Simulation summary

[GGA-PBEsol] Ti diffusion along the Σ9 (221)[1-10] symmetric tilt grain boundary in fcc Rh (remark: the same calculation in r2SCAN missed its lab check): E_seg relative to the most stable bulk Rh site (negative = bound) = -0.18 eV
[RPBE] Bi diffusion along the coincidence interface of Rh(111) with Al-terminated α-Al2O3(0001), matched at 3:1 surface cells, rotated by 30°, Al2O3 strained by -2.2% and -2.2% (remark: the same calculation in r2SCAN missed its lab check; an idealized interface; the cell's two interfaces act on each other across the thin layer): E_seg relative to the most stable bulk Rh site (negative = bound) = -1.35 eV